hybrid DFT (HSE06) predicts that a neutral Pd vacancy (6-fold site) in Pd3ZnO6 (Cmmm) (40-atom cell, from the pure elements) (remark: doubtful: it includes the strain energy of another functional's geometry) has an energy of formation of 6.71 eV.
hybrid DFT (HSE06) predicts that the (10-10) surface of YNi2CuGa4 (R-3m) (3.5 Å film) (remark: doubtful: it includes the strain energy of another functional's geometry) has a specific surface energy of 1.48 J m-2.
DFT (LDA) predicts that the neutral Rh_V defect in VRh3 (P6_3/mmc, #194) (24-atom simulation cell) has a density of states N(E) averaged over approximately EF ± 0.4 eV of 0.893 states/eV per atom.
DFT (LDA) predicts that the neutral v_P defect in BaScP2O8 (P-3m1, #164) (36-atom simulation cell) has a density of states N(E) averaged over approximately EF ± 0.4 eV of 0.511 states/eV per atom.
DFT (r2SCAN) predicts that SrCaSe2S2 (Pnc2, #30) has a mean atomic volume of 24.4 Å3/atom.
r²SCAN+rVV10 gives Zn substituting for In in HgInCl (I4/mmm) (1 in 10) a substitutional energy of 0.95 eV.
hybrid DFT (HSE06) gives the Mg2ZrRh(110) surface (P4mm, #99) (9.2 Å thick film) an electron work function of 3.83 eV.
DFT-PBEsol predicts that Fe5Ni7 (C2/m) (remark: without LO-TO splitting) has a highest phonon wavenumber at q = 0 (without LO–TO splitting) of 305 cm^-1.
PET-OMat-S (machine-learned potential) predicts that LaMoO4 (C2/c, #15) (remark: without LO-TO splitting) has a highest phonon wavenumber at q = 0 (without LO–TO splitting) of 696 cm^-1.
CAM-B3LYP gives the Al_B defect (site 1 of 6) in B8N3P4As (Pmm2, #25) (on 1 of 32 sublattice sites) a calculated largest gap near EF of 3.670 eV and a calculated gap between the highest occupied and lowest unoccupied levels of 3.670 eV.
hybrid DFT (HSE06) gives Cu substituting for Zn in CdZnO2 (I-42d) (1 in 8) a calculated largest gap near EF of 1.257 eV, a calculated gap between the highest occupied and lowest unoccupied levels of 1.257 eV, a net spin magnetization integrated over the cell of 1 μ_B and a highest spin moment of any atom of 0.786 μ_B.
DFT (r2SCAN) predicts that the Ge_Al defect (site 2 of 3) in Ba7Al10 (R-3m, #166) (on 1 of 20 sublattice sites) has a density of states N(E) averaged over approximately EF ± 0.4 eV of 0.449 states/eV per atom.
DFT-PBEsol predicts that LuAlSi (Cmcm) has a density of states N(E) averaged over approximately EF ± 0.2 eV of 0.286 states/eV per atom.
DFT (r2SCAN) predicts that Fe3Co3Ni (Fmm2, #42) has a net magnetic moment μ of 2.07 Bohr magnetons per atom.
mBEEF gives the neutral v_Hf defect in HfTaFe4 (F-43m, #216) (24-atom simulation cell) a density of states N(E) averaged over approximately EF ± 0.4 eV of 0.669 states/eV per atom, a near-EF spin polarization of -12.33 % and a highest spin moment of any atom of 2.461 μ_B.
DFT (r2SCAN) gives the neutral Fe_Zn defect in MnFe2ZnN (P4/mmm, #123) (30-atom simulation cell) an average outward relaxation of the first-neighbor shell around the defect of -0.023 Å and a maximum host-atom displacement of 0.042 Å.
DFT (r2SCAN) gives a neutral N vacancy (next to 6 Zr) in HfZr3N2 (P-3m1) (36-atom cell) a density of states N(E) averaged over approximately EF ± 0.4 eV of 0.657 states/eV per atom.
DFT-PBEsol predicts that zeta-Ti4N3 has a lowest zone-center optical phonon frequency (negative if imaginary) of 91.67 cm^-1.
DFT (LDA) gives TiMo2S3Se3 (Cm) a calculated band gap of 0.00 eV.
DFT (r2SCAN) predicts that GeSi5 (P2/c, #13) has a mean atomic volume of 20.5 Å3/atom.
MACE-MPA-0 (machine-learned potential) gives a neutral Te vacancy in Cd7Se5Te2 (I-4m2) (28-atom cell, from the pure elements) an energy of formation of 2.32 eV.
DFT-PBEsol gives YWAs3 (P21/m) a mean atomic volume of 29.4 Å3/atom.
DFT-PBEsol gives the Au_Sc defect in wolframite-type scandium niobate (P2/c, #13) (on 1 of 4 sublattice sites) (remark: doubtful: the cell isn't fully relaxed) a net spin magnetization integrated over the cell of 1.999 μ_B and a highest spin moment of any atom of 0.835 μ_B.
hybrid DFT (HSE06) predicts that the neutral Ga_As defect (next to 1 Ga and 5 In) in In4Ga3As2Sb5 (P1, #1) (28 atoms per supercell, pure elements as reference) (remark: doubtful: it includes the strain energy of another functional's geometry) has an energy of formation of 0.51 eV.